Task: estimate the PET-OMAD-S (machine-learned potential) result for the yttrium indium niobium oxide YInNb₂O₈ (P2).
Answer: Γ-point frequency of the computational cell's topmost phonon branch 782.8 cm-1

Q: What does r²SCAN give for Ba2CaSnSe2S2 (P2/m)?
A: The Γ-point frequency of the computational cell's topmost phonon branch is 209.6 cm-1.